r²SCAN run on diamond cubic Si in Fd-3m, Ge on Si's site next to N on Si's site, in its lowest form at each charge finished: relaxation volume of the defect with charge +1, electron chemical potential at the VBM = -21.3 Å3, ΔV_rel (q = +1, EF = EC) = -24.1 Å3, formation energy shift per percent of tensile biaxial (001) strain, q = +1, at EF = EV = 163 meV/%, strain sensitivity of the defect formation energy under [110] uniaxial tensile stress, signed minimum over orientations (q = +1, Fermi level at VBM) = 66 meV/%, formation energy change per unit tensile strain under [110] uniaxial stress, highest value over orientations, q = +1, EF at the valence band maximum = 87 meV/%
RPBE run on C54-TiSi2, N interstitial, in the lowest form on its migration path (remark: a rival form or path lies close; not checked against measurements) finished: relaxation volume ΔV_rel = 8.8 Å3
r²SCAN run on RuO2 in P42/mnm, H migration by the interstitial mechanism, at the highest saddle for diffusion along [001], H next to 2 O (remark: run without spin, though r2SCAN would give the crystal moments; rough, from a coarse k-mesh) finished: relaxation volume ΔV_rel = 3.0 Å3
GGA-PBEsol run on L12 Al3Sc in Pm-3m, Zn replacing Sc (remark: not checked against measurements) finished: relaxation volume ΔV_rel = 0.0 Å3, biaxial strain coefficient of the formation energy, (001) plane, tensile strain positive = 0 meV/%, dE_f/dε (uniaxial stress ∥ [100], tensile ε > 0) = 0 meV/%
DD-r²SCAN run on AlN, K replacing Al, in its lowest form at each charge (remark: the spin is unsure; not checked against measurements) finished: V_rel (q = 0) = 15.5 Å3, dE_f/dε for biaxial strain in the (001) plane, tension positive, q = 0 = -333 meV/%, lowest slope of formation energy vs. tensile strain among defect orientations, uniaxial stress along [100], charge 0 = -130 meV/%, highest slope of formation energy vs. tensile strain among defect orientations, uniaxial stress along [100], charge 0 = -113 meV/%
r²SCAN run on OsAl in Pm-3m, Cl at a vacancy trap on the Os sublattice, Cl next to 8 Al and 5 Os (remark: rough, from a coarse k-mesh) finished: relaxation volume ΔV_rel = 7.5 Å3
r²SCAN run on theta-Al2O3 in C2/m, F interstitial, in the lowest form on its migration path (remark: not checked against measurements) finished: relaxation volume of the defect with charge -1, electron chemical potential at the VBM = 9.9 Å3, ΔV_rel (q = -1, EF = EC) = 2.7 Å3
r²SCAN run on W5Si3 in I4/mcm, N interstitial finished: relaxation volume V_rel calculated with a supercell of 192 lattice sites = 5.4 Å3, nearest defect atom–Si distance = 1.85 Å, Bader charge of the N defect atom = -2.13 e
r²SCAN run on CoAl in Pm-3m, interstitial C diffusion, at the highest saddle for diffusion in three dimensions, C next to 4 Co and 2 Al (remark: run without spin, though r2SCAN would give the crystal moments; rough, from a coarse k-mesh) finished: relaxation volume ΔV_rel = 11.4 Å3
GGA-PBEsol run on ferrite (Fe), Li at a substitutional site (remark: the same calculation in RPBE missed its lab check) finished: relaxation volume ΔV_rel = -1.4 Å3, biaxial strain coefficient of the formation energy, (110) plane, tensile strain positive = 24 meV/%, dE_f/dε (uniaxial stress ∥ [100], tensile ε > 0) = 6 meV/%
r²SCAN run on Al in Fm-3m, Ag at a substitutional site finished: relaxation volume V_rel calculated with a supercell of 216 lattice sites = 1.9 Å3, nearest defect atom–Al distance = 2.84 Å
HSE run on α-quartz SiO2, Zn replacing Si, in its lowest form at each charge (remark: depends on the cell's size; not checked against measurements) finished: V_rel (q = 0) = 28.7 Å3, dE_f/dε for biaxial strain in the (001) plane, tension positive, q = 0 = -154 meV/%, lowest slope of formation energy vs. tensile strain among defect orientations, uniaxial stress along [100], charge 0 = -119 meV/%, highest slope of formation energy vs. tensile strain among defect orientations, uniaxial stress along [100], charge 0 = -15 meV/%
r²SCAN run on NiSi in Pnma, Ge on Ni's site finished: relaxation volume V_rel calculated with a supercell of 192 lattice sites = 9.8 Å3, nearest defect atom–Si distance = 2.44 Å, Δr(Ge), displacement of the defect atom from the site centre = 0.06 Å, Bader charge of the Ge defect atom = -0.18 e
r²SCAN run on Ta in Im-3m, P at a substitutional site finished: relaxation volume V_rel calculated with a supercell of 216 lattice sites = -5.7 Å3, nearest defect atom–Ta distance = 2.82 Å, Bader charge of the P defect atom = -1.37 e
r²SCAN run on theta-TaN in P-6m2, Al replacing Ta (remark: not checked against measurements) finished: relaxation volume ΔV_rel = -1.9 Å3, biaxial strain coefficient of the formation energy, (001) plane, tensile strain positive = 74 meV/%, dE_f/dε (uniaxial stress ∥ [100], tensile ε > 0) = 26 meV/%
GGA-PBEsol run on 4H-SiC, complex of O replacing C and a vacant C site, in the lowest form on its migration path (remark: a rival form or path lies close; not checked against measurements) finished: V_rel (q = 0) = -2.1 Å3
RPBE run on Ir, Sc at a substitutional site (remark: the same calculation in PBEsol missed its lab check) finished: relaxation volume ΔV_rel = 3.3 Å3, biaxial strain coefficient of the formation energy, (111) plane, tensile strain positive = -101 meV/%, dE_f/dε (uniaxial stress ∥ [100], tensile ε > 0) = -30 meV/%
DD-r²SCAN run on GaN, complex of Li replacing Ga and O replacing N, in its lowest form at each charge (remark: not checked against measurements) finished: relaxation volume of the defect with charge +1, electron chemical potential at the VBM = 3.3 Å3, ΔV_rel (q = +1, EF = EC) = 9.3 Å3, formation energy shift per percent of tensile biaxial (001) strain, q = +1, at EF = EV = -119 meV/%, strain sensitivity of the defect formation energy under [100] uniaxial tensile stress, signed minimum over orientations (q = +1, Fermi level at VBM) = -60 meV/%, formation energy change per unit tensile strain under [100] uniaxial stress, highest value over orientations, q = +1, EF at the valence band maximum = -13 meV/%
HSE run on A-type La2O3, complex of F replacing O and Si replacing La, in its lowest form at each charge (remark: not checked against measurements) finished: V_rel (q = 0) = 4.7 Å3, dE_f/dε for biaxial strain in the (001) plane, tension positive, q = 0 = 0 meV/%, lowest slope of formation energy vs. tensile strain among defect orientations, uniaxial stress along [100], charge 0 = -15 meV/%, highest slope of formation energy vs. tensile strain among defect orientations, uniaxial stress along [100], charge 0 = 8 meV/%
r²SCAN run on B2 NiAl in Pm-3m, Ge on Al's site (remark: not checked against measurements) finished: relaxation volume ΔV_rel = 0.5 Å3, biaxial strain coefficient of the formation energy, (001) plane, tensile strain positive = -4 meV/%, dE_f/dε (uniaxial stress ∥ [100], tensile ε > 0) = -1 meV/%
r²SCAN run on RhSi in Pnma, Ti replacing Rh finished: relaxation volume V_rel calculated with a supercell of 192 lattice sites = 4.2 Å3, nearest defect atom–Si distance = 2.52 Å, Δr(Ti), displacement of the defect atom from the site centre = 0.10 Å, Bader charge of the Ti defect atom = 1.41 e
r²SCAN run on wurtzite ZnO in P63mc, Sb on Zn's site, in its lowest form at each charge (remark: not checked against measurements) finished: relaxation volume of the defect with charge +1, electron chemical potential at the VBM = 12.1 Å3, ΔV_rel (q = +1, EF = EC) = 13.7 Å3, formation energy shift per percent of tensile biaxial (001) strain, q = +1, at EF = EV = -97 meV/%, strain sensitivity of the defect formation energy under [100] uniaxial tensile stress, signed minimum over orientations (q = +1, Fermi level at VBM) = -50 meV/%, formation energy change per unit tensile strain under [100] uniaxial stress, highest value over orientations, q = +1, EF at the valence band maximum = -13 meV/%
GGA-PBEsol run on Cu in Fm-3m, Ag on Cu's site next to a vacancy of Cu, in the lowest form on its migration path (remark: this method missed its lab check) finished: relaxation volume ΔV_rel = 1.6 Å3
DD-r²SCAN run on zincblende SiGe, complex of C replacing Si and a H interstitial, an ordered alloy, in its lowest form at each charge (remark: not checked against measurements) finished: V_rel (q = 0) = -7.5 Å3, dE_f/dε for biaxial strain in the (001) plane, tension positive, q = 0 = 52 meV/%, lowest slope of formation energy vs. tensile strain among defect orientations, uniaxial stress along [110], charge 0 = -27 meV/%, highest slope of formation energy vs. tensile strain among defect orientations, uniaxial stress along [110], charge 0 = 78 meV/%
DD-r²SCAN run on HfO2 in Pca21, complex of a vacant O site and a vacant O site, in its lowest form at each charge (remark: not checked against measurements) finished: V_rel (q = 0) = -4.0 Å3, dE_f/dε for biaxial strain in the (001) plane, tension positive, q = 0 = 20 meV/%, strain derivative of the defect formation energy under uniaxial tension along [100], charge state 0 = 6 meV/%
r²SCAN run on monoclinic ZrO2 in P21/c, K interstitial, in the lowest form on its migration path (remark: a rival form or path lies close; not checked against measurements) finished: relaxation volume of the defect with charge +1, electron chemical potential at the VBM = 15.8 Å3, ΔV_rel (q = +1, EF = EC) = 15.9 Å3
r²SCAN run on β-Si3N4 in P63/m, interstitial Ti, in the lowest form on its migration path (remark: not checked against measurements) finished: relaxation volume of the defect with charge +2, electron chemical potential at the VBM = 2.9 Å3, ΔV_rel (q = +2, EF = EC) = 7.5 Å3
HSE run on zincblende ZnS in F-43m, N replacing S, in its lowest form at each charge (remark: not checked against measurements) finished: V_rel (q = 0) = -7.8 Å3, dE_f/dε for biaxial strain in the (001) plane, tension positive, q = 0 = 30 meV/%, lowest slope of formation energy vs. tensile strain among defect orientations, uniaxial stress along [110], charge 0 = 6 meV/%, highest slope of formation energy vs. tensile strain among defect orientations, uniaxial stress along [110], charge 0 = 25 meV/%
RPBE run on alpha-MoSi2 in I4/mmm, Be on Mo's site (remark: not checked against measurements) finished: relaxation volume ΔV_rel = -0.8 Å3, biaxial strain coefficient of the formation energy, (001) plane, tensile strain positive = -28 meV/%, dE_f/dε (uniaxial stress ∥ [100], tensile ε > 0) = -11 meV/%
GGA-PBEsol run on W in Im-3m, Si on W's site next to a vacancy of W, in the lowest form on its migration path (remark: this method missed its lab check) finished: relaxation volume ΔV_rel = -8.3 Å3
r²SCAN run on CoSi2 in Fm-3m, Zr interstitial finished: relaxation volume V_rel calculated with a supercell of 192 lattice sites = 22.8 Å3, nearest defect atom–Si distance = 2.54 Å, Bader charge of the Zr defect atom = 1.33 e
r²SCAN run on CoSi in P213, B on Si's site finished: relaxation volume V_rel calculated with a supercell of 216 lattice sites = -4.7 Å3, nearest defect atom–Co distance = 2.18 Å, Δr(B), displacement of the defect atom from the site centre = 0.07 Å, Bader charge of the B defect atom = -0.19 e